Within r2SCAN, Ca4TeSF4 (space group Cmmm, #65) (+2.4% [010] uniaxial strain, lateral dimensions fixed) is found to have an onset of strong absorption (10 per μm) of 3.616 eV, a reflectance at 589 nm of 13.70 %, a refractive index at 589 nm of 2.175, an extinction coefficient at 589 nm of 0.000, a refractive index at 193 nm of 1.679 and an extinction coefficient at 193 nm of 1.813.
Within optB88-vdW, TaW3S4Se4 (space group Imm2) (remark: doubtful: it includes the strain energy of another functional's geometry) is found to have an energy of formation of -0.80 eV/atom.
CsRbZnH4 (space group Cmcm, #63) was studied in r2SCAN (remark: doubtful), where its hole mass (harmonic mean over directions) equals 1.224 m_e.
6H-ZnS (space group P6_3mc, #186) was studied in HSE06, where its lattice constant a equals 3.832 Å, its lattice constant c equals 18.79 Å, its density equals 4.064 g/cm³, its mean distance to the nearest neighbour equals 2.347 Å, its shortest distance from S to its first shell of neighbours equals 2.346 Å and its longest distance from S to its first shell of neighbours equals 2.351 Å. Experiment gives ZnS (P63mc) a = 3.82, c = 18.71 Å (6H) and a density of 4.099 g/cm³ (6H).
Within HSE06+D3(BJ), KSbCl4 (space group C2/m) is found to have a calculated band gap of 2.54 eV.
Within PBEsol+DMFT, RuSe4 (space group C2/m, #12) is found to have a largest lasting moment of a d shell in the paramagnet of 0.012 μB, a largest instantaneous moment of a d shell of 1.365 μB and a mass enhancement of the quasiparticles of 1.062.
UNiGa5 (space group P4/mmm, #123) was studied in HSE06 (remark: not the ground state; doubtful), where its energy of formation equals -0.50 eV/atom.
Within PBEsol, ZrAgF6 (space group Fm-3m, #225) is found to have a density of states within about 0.2 eV of the Fermi level of 0.703 states/eV per atom.
Within SCAN0, Cu2InAlS2Se2 (space group P1) (at 4.5 GPa) is found to have a calculated band gap of 2.86 eV.
Within HSE06, ordered Cs2Rb2Zn0.5Hg0.5Bi2 (space group C2/m, #12) (remark: doubtful) is found to have a hole mass (harmonic mean over directions) of 1.208 m_e.
Within r2SCAN, ordered TiSi0.75Ge0.25 (space group P2/m, #10) (uniaxial strain ε = +3% along [100]) is found to have a lattice constant a of 4.450 Å, a lattice constant b of 3.626 Å, a lattice constant c of 7.510 Å, a density of 4.788 g/cm³, a mean distance to the nearest neighbour of 2.597 Å and a shortest distance from Ge to its first shell of neighbours of 2.646 Å.
InVO4-V (+2% biaxial strain in (100), no Poisson relaxation) was studied in CHGNet 0.3.0 (machine-learned potential), where its energy relative to the unstrained cell equals 7.291 meV/atom and its mean in-plane stress, positive in tension equals 4.886 GPa.
Mn2IrO4 (space group Cmmm, #65) was studied in LDA, where its density of states within about 0.4 eV of the Fermi level equals 0.326 states/eV per atom, its spin polarisation near the Fermi level equals 58.49 % and its largest spin moment on one atom equals 4.007 μB.
Within MACE-MPA-0 (machine-learned potential), NaCuIn2Se4 (space group I-42m, #121) is found to have a volume of 28.2 Å³/atom.
Within HSE06, La3LuNi4Sn2 (space group Amm2, #38) is found to have a density of states within about 0.2 eV of the Fermi level of 0.434 states/eV per atom.
Within PBEsol, Fe5GaSn2 (space group I4/mmm, #139) is found to have a volume of 13.1 Å³/atom.